Calculated properties

## electron-impact ion-pair formation from gas-phase ReOCl giving ReO⁺ and Cl⁻
PBE0-D3(BJ)//ωB97X-D3(BJ) results
remark: not checked against measurements; a ground state's spin is unsure
thermodynamic energy threshold E_thr at 0 K: 9.64 eV

## gas-phase dissociative electron attachment e⁻ + CrO2HEt → CrO2Et⁻ (rearranged) + H
PBE0-D3(BJ)//ωB97X-D3(BJ) results
remark: not checked against measurements; the double hybrid and the other functionals disagree
thermodynamic energy threshold E_thr at 0 K: -0.35 eV

## the gas-phase dissociative electron attachment e⁻ + RuCpCl(CO) → RuCp(CO)⁻ + Cl
B2GP-PLYP-D3(BJ)//ωB97X-D3(BJ) results
remark: not checked against measurements
thermodynamic energy threshold E_thr at 0 K: 2.77 eV

## electron-impact dissociative attachment of FeBr(CO) gas forming Fe(CO) and Br⁻
PBE0-D3(BJ)//ωB97X-D3(BJ) results
remark: not checked against measurements; a ground state's spin is unsure
thermodynamic energy threshold E_thr at 0 K: 1.02 eV

## gas-phase dissociative electron attachment e⁻ + Mo(MeCp)(CO) → Mo(MeCp)⁻ + CO
r²SCAN-D4//ωB97X-D3(BJ) results
remark: not checked against measurements; a ground state's spin is unsure
thermodynamic energy threshold E_thr at 0 K: 1.42 eV

## gas-phase dissociative ionization e⁻ + SiH2(OtBu) → SiH(OtBu)⁺ + H + 2 e⁻
B2GP-PLYP-D3(BJ)//ωB97X-D3(BJ) results
remark: not checked against measurements
thermodynamic energy threshold E_thr at 0 K: 10.22 eV

## dissociative electron attachment to gas-phase ScCl3(PH3) yielding ScCl2(PH3)⁻ + Cl
r²SCAN-D4//ωB97X-D3(BJ) results
remark: not checked against measurements; a ground state's spin is unsure
thermodynamic energy threshold E_thr at 0 K: 4.34 eV

## RuF2Cl + F⁺ + 2e⁻ channel in the electron ionization of gas-phase RuF3Cl
ωB97M-V//ωB97X-D3(BJ) results
remark: not checked against measurements; a ground state's spin is unsure
thermodynamic energy threshold E_thr at 0 K: 20.40 eV

## the gas-phase dissociative ionization e⁻ + CuCl(NMe3) → CuCl + NMe3⁺ + 2 e⁻
r²SCAN-D4//ωB97X-D3(BJ) results
remark: not checked against measurements
thermodynamic energy threshold E_thr at 0 K: 9.56 eV

## gas-phase dissociative ionization e⁻ + SiHMe2 → SiHMe + CH3⁺ + 2 e⁻
PBE0-D3(BJ)//ωB97X-D3(BJ) results
remark: not checked against measurements
thermodynamic energy threshold E_thr at 0 K: 12.88 eV

## dissociative electron ionisation of an isolated AgCl(CO) molecule into Ag(CO)⁺, atomic chlorine and 2 outgoing electrons
PBE0-D3(BJ)//ωB97X-D3(BJ) results
remark: not checked against measurements
thermodynamic energy threshold E_thr at 0 K: 10.77 eV

## electron-impact ion-pair formation from gas-phase MoH(CO)3 giving Mo(CO)3⁺ and H⁻
ωB97M-V//ωB97X-D3(BJ) results
remark: not checked against measurements
thermodynamic energy threshold E_thr at 0 K: 8.81 eV

## gas-phase ion-pair formation e⁻ + ZrCl(OEt) → Zr(OEt)⁺ + Cl⁻ + e⁻
CCSD(T)//ωB97X-D3(BJ) results
remark: not checked against measurements; a ground state's spin is unsure
thermodynamic energy threshold E_thr at 0 K: 7.52 eV

## dissociative ionization of gaseous Ca(OH)2 by electron impact to give Ca(OH) + OH⁺ + 2 e⁻
B2GP-PLYP-D3(BJ)//ωB97X-D3(BJ) results
remark: not checked against measurements
thermodynamic energy threshold E_thr at 0 K: 17.51 eV

## gas-phase dissociative electron attachment e⁻ + SbH2Et → SbHEt + H⁻
CCSD(T)//ωB97X-D3(BJ) results
remark: not checked against measurements
thermodynamic energy threshold E_thr at 0 K: 2.08 eV

## dissociative electron attachment to gas-phase GeHI2 yielding GeHI⁻ + I
B2GP-PLYP-D3(BJ)//ωB97X-D3(BJ) results
remark: not checked against measurements
thermodynamic energy threshold E_thr at 0 K: -0.01 eV

## gas-phase dissociative electron attachment e⁻ + Ga(vinyl)3 → Ga(vinyl)2⁻ + C2H3
CCSD(T)//ωB97X-D3(BJ) results
remark: not checked against measurements
thermodynamic energy threshold E_thr at 0 K: 2.37 eV

## gas-phase dissociative electron attachment e⁻ + Sn(NMe2)4 → Sn(NMe2)3⁻ + NMe2
ωB97M-V//ωB97X-D3(BJ) results
remark: not checked against measurements
thermodynamic energy threshold E_thr at 0 K: 0.12 eV

## electron-impact ion-pair formation from gas-phase SbOF2 giving SbOF⁺ and F⁻
CCSD(T)//ωB97X-D3(BJ) results
remark: not checked against measurements
thermodynamic energy threshold E_thr at 0 K: 10.04 eV

## gas-phase dissociative ionization e⁻ + VMe → V⁺ + CH3 + 2 e⁻
ωB97M-V//ωB97X-D3(BJ) results
remark: not checked against measurements
thermodynamic energy threshold E_thr at 0 K: 8.84 eV

## S(O)H2 + O⁺ + 2e⁻ channel in the electron ionization of gas-phase SO2H2
PBE0-D3(BJ)//ωB97X-D3(BJ) results
remark: not checked against measurements
thermodynamic energy threshold E_thr at 0 K: 18.17 eV

## gas-phase ion-pair formation e⁻ + Fe(CO)4(CNMe) → Fe(CO)3(CNMe)⁻ + CO⁺ + e⁻, CNMe: methyl isocyanide
ωB97M-V//ωB97X-D3(BJ) results
remark: not checked against measurements; the double hybrid and the other functionals disagree
thermodynamic energy threshold E_thr at 0 K: 14.20 eV

## electron-impact ion-pair formation from gas-phase RuClBr3 giving RuBr3⁺ and Cl⁻
B2GP-PLYP-D3(BJ)//ωB97X-D3(BJ) results
remark: not checked against measurements; a ground state's spin is unsure
thermodynamic energy threshold E_thr at 0 K: 8.14 eV

## MoF + F⁺ + 2e⁻ channel in the electron ionization of gas-phase MoF2
B2GP-PLYP-D3(BJ)//ωB97X-D3(BJ) results
remark: not checked against measurements
thermodynamic energy threshold E_thr at 0 K: 22.64 eV

## the gas-phase dissociative electron attachment e⁻ + MoCl(NCMe) → Mo(NCMe)⁻ + Cl, NCMe: acetonitrile
CCSD(T)//ωB97X-D3(BJ) results
remark: not checked against measurements; a ground state's spin is unsure
thermodynamic energy threshold E_thr at 0 K: 3.81 eV

## the gas-phase dissociative electron attachment e⁻ + SiMe2(OMe) → SiMe2 + OCH3⁻
PBE0-D3(BJ)//ωB97X-D3(BJ) results
remark: not checked against measurements
thermodynamic energy threshold E_thr at 0 K: 2.37 eV

## electron-induced dipolar dissociation of gaseous Ni(NH2)2 into Ni(NH2)⁺ and NH2⁻
PBE0-D3(BJ)//ωB97X-D3(BJ) results
remark: not checked against measurements
thermodynamic energy threshold E_thr at 0 K: 10.29 eV

## the gas-phase dissociative electron attachment e⁻ + TaF2Cl3 → TaFCl3⁻ + F
B2GP-PLYP-D3(BJ)//ωB97X-D3(BJ) results
remark: not checked against measurements
thermodynamic energy threshold E_thr at 0 K: 3.77 eV

## the gas-phase dissociative ionization e⁻ + Nb(NtBu)(NEt2) → Nb(NtBu) + NEt2⁺ (rearranged) + 2 e⁻
ωB97M-V//ωB97X-D3(BJ) results
remark: not checked against measurements; a ground state's spin is unsure
thermodynamic energy threshold E_thr at 0 K: 8.40 eV

## gas-phase dissociative electron attachment e⁻ + EtSH → CH2CH2SH⁻ (as loosely held pieces) + H, parent molecule: ethanethiol
PBE0-D3(BJ)//ωB97X-D3(BJ) results
remark: not checked against measurements
thermodynamic energy threshold E_thr at 0 K: 2.32 eV

## gas-phase dissociative ionization e⁻ + CoCp(OH2) → Co(OH2) + Cp⁺ + 2 e⁻
PBE0-D3(BJ)//ωB97X-D3(BJ) results
remark: not checked against measurements
thermodynamic energy threshold E_thr at 0 K: 11.42 eV

## dissociative ionization of gaseous As(SiH3)3 by electron impact to give As(SiH3)2 + SiH3⁺ + 2 e⁻
r²SCAN-D4//ωB97X-D3(BJ) results
remark: not checked against measurements
thermodynamic energy threshold E_thr at 0 K: 11.05 eV